According to WC, Ca2TiSnO6 (space group Pmm2) (remark: doubtful: it includes the strain energy of another functional's geometry) has a formation energy of -2.7 eV/atom.
According to PET-MAD-S 1.6 (machine-learned potential), ordered Sn2.5Ge0.5Pb2 (space group Imm2) has a formation energy of 0.1 eV/atom.
According to PW91, CdFe4P4S (space group I4/mmm) (remark: doubtful: it includes the strain energy of another functional's geometry) has a formation energy of 0.2 eV/atom.
According to PET-OMat-S+D3(BJ) (machine-learned potential), ordered WS0.5Se1.5 (space group P-6m2) (ordered P-6m2 structure with 20% unlike-atom pairs) has a formation energy of -0.7 eV/atom.
According to PET-OMAD-S (machine-learned potential), AgBiAsI (space group Pmc21) (remark: doubtful: it relaxed to a cell whose proportions differ from the given one's by over 8%) has a formation energy of 0.2 eV/atom.
At the SevenNet-0 (machine-learned potential) level, Fe2Pt3AuNi2 (space group Pmm2) shows a formation energy of 0.0 eV/atom.
At the PBEsol+D3(BJ) level, Sn2Zn3O5 (space group R3m) (remark: doubtful: it includes the strain energy of another functional's geometry) shows a formation energy of -1.2 eV/atom.
At the optB86b-vdW level, ordered In1.5Al0.5O3 (space group R3) (remark: doubtful: it includes the strain energy of another functional's geometry) shows a formation energy of -2.1 eV/atom.
At the PBE level, MgZn2O3 (space group C2) shows a formation energy of -1.8 eV/atom.
According to PBE, Cr2AlB2 (space group Cmmm) has a formation energy of -0.5 eV/atom.
At the AM05 level, a 2D form of HfMoZr2Te8 shows a formation energy of -0.6 eV/atom.
According to PBE, Mn2CoNi (space group P4/mmm) has a formation energy of 0.0 eV/atom.
According to MACE-MPA-0 (machine-learned potential), SbBO3 (space group P21/m) has a formation energy of -2.0 eV/atom.
According to SevenNet-l3i5 (machine-learned potential), MgCd2Zn3O6 (space group R3) has a formation energy of -1.5 eV/atom.
According to r²SCAN, CdMnTe2 (space group P4/mmm) (remark: not the ground state; doubtful: it includes the strain energy of another functional's geometry) has a formation energy of -0.4 eV/atom.
According to WC, Li2BiNbO6 (space group P4/m) (remark: doubtful: it includes the strain energy of another functional's geometry) has a formation energy of -1.8 eV/atom.
At the SevenNet-l3i5 (machine-learned potential) level, Heusler TiNi2Al shows a formation energy of -0.7 eV/atom.
According to PBEsol, ordered Sn0.5Si0.5O2 (space group P2_1) has a formation energy of -2.1 eV/atom.
At the PBEsol level, Nb3AlC2 (space group P63/mmc) shows a formation energy of -0.6 eV/atom.
At the PBEsol level, NiSi2 (space group P-3m1) shows a formation energy of -0.2 eV/atom. When NiSi2 (CaF2 type, Fm-3m) is measured, the formation enthalpy is -20.7 kcal/mol.
At the PBE level, Sc5Mn2Cd4 (space group Pbam) shows a formation energy of -0.1 eV/atom.
At the PBE level, C3Ge3Si4 (space group Imm2) shows a formation energy of 0.6 eV/atom.
According to r²SCAN, GeSi3O8 (space group C2/m) (remark: doubtful: it includes the strain energy of another functional's geometry) has a formation energy of -2.6 eV/atom.
At the PBE+U level, Li2MgCr3O8 (space group R-3m) shows a formation energy of -2.3 eV/atom.